{"compound": "Ti3F6Br4Cl2", "space_group": "C2/m, No. 12", "method": "PBE+D3(BJ)", "density [g/cm3]": 2.972, "average nearest-neighbor distance [Å]": 2.108, "unit-cell parameter a [Å]": 8.727, "unit-cell edge length b [Å]": 15.84, "c-axis lattice parameter [Å]": 5.520, "conventional unit cell angle β [deg]": 108.4}
{"compound": "Tl3Zn", "space_group": "Imm2, No. 44", "method": "PBEsol", "density [g/cm3]": 10.88, "average nearest-neighbor distance [Å]": 2.922, "unit-cell parameter a [Å]": 3.468, "unit-cell edge length b [Å]": 9.427, "c-axis lattice parameter [Å]": 6.335, "avg. distance from Tl to its 12 NNs [Å]": 3.414}
{"compound": "SnSi5", "space_group": "P2_1/m, No. 11", "method": "r2SCAN", "density [g/cm3]": 3.228, "average nearest-neighbor distance [Å]": 2.384, "unit-cell parameter a [Å]": 5.624, "unit-cell edge length b [Å]": 3.970, "c-axis lattice parameter [Å]": 11.94, "conventional unit cell angle β [deg]": 90.07}
{"compound": "MoWO4Cl4", "space_group": "Pm, No. 6", "method": "rev-vdW-DF2", "density [g/cm3]": 3.388, "average nearest-neighbor distance [Å]": 1.979, "unit-cell parameter a [Å]": 3.890, "unit-cell edge length b [Å]": 7.952, "c-axis lattice parameter [Å]": 7.695, "conventional unit cell angle β [deg]": 90.05}
{"compound": "PtFeCo6", "space_group": "Fm-3m", "method": "PBEsol", "density [g/cm3]": 11.20, "average nearest-neighbor distance [Å]": 2.512, "unit-cell parameter a [Å]": 7.104, "avg. distance from Co to its 12 NNs [Å]": 2.512}
{"compound": "Zr4PtPd3Ge4", "space_group": "Pm, No. 6", "method": "PBE", "density [g/cm3]": 9.313, "average nearest-neighbor distance [Å]": 2.635, "unit-cell parameter a [Å]": 6.722, "unit-cell edge length b [Å]": 3.991, "c-axis lattice parameter [Å]": 7.775, "conventional unit cell angle β [deg]": 90.19}
{"compound": "Hf3Ti3Cr2N8", "space_group": "Immm, No. 71", "method": "r2SCAN", "density [g/cm3]": 9.016, "average nearest-neighbor distance [Å]": 2.120, "unit-cell parameter a [Å]": 4.363, "unit-cell edge length b [Å]": 4.366, "c-axis lattice parameter [Å]": 17.31, "avg. distance from Ti to its 6 NNs [Å]": 2.176}
{"compound": "BaSrHf2O6", "space_group": "Cmmm, No. 65", "method": "PBE", "density [g/cm3]": 7.778, "average nearest-neighbor distance [Å]": 2.236, "unit-cell parameter a [Å]": 8.308, "unit-cell edge length b [Å]": 8.344, "c-axis lattice parameter [Å]": 4.175, "avg. distance from Hf to its 5 NNs [Å]": 2.087}